[DFT-r2SCAN] amorphous In-Ga oxide (In:Ga = 2:1), 12 O atoms (those within 4 Å of the defect) at an O vacancy (charge +2; the missing O was bonded to 2 In and 1 Ga; nearest metals In at 2.0 Å, In at 2.1 Å, Ga at 2.4 Å, In at 2.9 Å and Ga at 3.4 Å) (remark: not checked against measurements; a learned potential made the glass; includes a lasting rearrangement of the glass; without the cell's charged background, about 0.2 eV higher per unit of positive charge): mean initial-state O 1s binding-energy shift (relative to the same atoms without the defect) = 0.00 eV